Calculated properties

formula & symmetry & case & functional & result \\
\hline
Hf4PtPd & P4/mmm & Ti substituting for Hf (next to 9 Hf, 1 Pd and 4 Pt), 12.5% Ti & v2-sregTM & density of states within about 0.4 eV of the Fermi level 0.636 states/eV per atom \\
monoclinic YSc2Hf3C6 & No. 12 & - & DFT (LDA) & density of states within about 0.4 eV of the Fermi level 0.475 states/eV per atom \\
trigonal Zr6FeBi2 & No. 157 & Sb dopant on a Bi site, site fraction 1/6 & PET-OMat-S (machine-learned potential) & substitution energy -0.95 eV \\
(110)-oriented tetragonal ordered Mg0.5Cd0.5S0.5Se0.5 surface & No. 123 & 8.2 Å thick & HISS & calculated smallest direct gap 2.150 eV \\